Simulation summary

Within the RPA on formation and cohesion (on r2SCAN's orbitals), cubic AlP is found to have a formation energy E_f at the RPA level of -0.82 eV atom⁻¹ and an E_coh (RPA) of 4.10 eV atom⁻¹. As measured, it has a formation enthalpy of -164.4 kJ/mol (zincblende, 298.15 K) and a cohesive energy of 4.2 eV per atom (zincblende).

V2B2O5 in P-1 (double counting: following, bands: pbesol, kelvin: 600) was studied in PBEsol+DMFT at 600 K, paramagnetic, where its DMFT-calculated electronic gap of the paramagnet equals 3.4 eV, its maximum persistent local magnetic moment along one axis in the paramagnetic state (DMFT) equals 2.95 μB and its maximum DMFT instantaneous local moment √⟨m_z²⟩ equals 3.01 μB.

LiInGeAs in R-3m (start: HSE06) was studied in G0W0@HSE06 with spin-orbit coupling, where its class margin from G₀W₀ quasiparticle energies equals 0.18 eV, its signed inversion gap at the G0W0 level (negative when bands are inverted) equals 0.18 eV and its lasting inversion energy from one-shot GW equals 0.18 eV.

Within DFT (r2SCAN), Sr2NiGa5Si in Pmmn is found to have a magnetic moment per atom of 0.0 Bohr magnetons per atom.

Within hybrid DFT (HSE06), PbCuO2 in Imma is found to have a calculated electronic band gap of 2.1 eV.

Sr3AlWN5 in P-1 was studied in DFT (r2SCAN), where its ΔEf equals -1.2 eV atom⁻¹.

Within r2SCAN+U, MnFeF6 in C2/c is found to have a highest magnetic moment on any atom of 4.07 μB, a magnetization of 0.00 T and an E(lowest non-FM order) − E(FM) of -62 meV per magnetic atom.

TiCo2Be in P4/mmm was studied in DFT (r2SCAN), where its B0 equals 169 GPa.

MgAl2O4 in C2/m was studied in DFT (r2SCAN), where its B0 equals 129 GPa. As measured, MgAl2O4 (cubic, Fd-3m) has a bulk modulus of 195 GPa (polycrystal, 293 K).

Mo5Si2 in P1 was studied in DFT (r2SCAN), where its ΔEf equals -0.3 eV atom⁻¹.

Fe5O8 in P-1 was studied in r2SCAN+U, where its elastic shear modulus equals 80 GPa and its Young's modulus equals 210 GPa.

Within DFT (r2SCAN), the Fe2ZnAl3(001) surface in I4122 is found to have an E_surf of 1.9 J m⁻².

Within DFT (r2SCAN), Tb2MgS4 in Cmc21 is found to have a B0 of 76 GPa.

Within DFT (r2SCAN), Fe6CoRh4Ga in Pmmm is found to have a calculated electronic band gap of 0.0 eV.

V11Fe6B2 in Cmmm was studied in DFT (r2SCAN) (remark: the magnetic order is undecided), where its magnetic moment per atom equals 0.0 Bohr magnetons per atom.

Cs20P6SI14 in P-3 was studied in DFT (r2SCAN), where its magnetic moment per atom equals 0.0 Bohr magnetons per atom.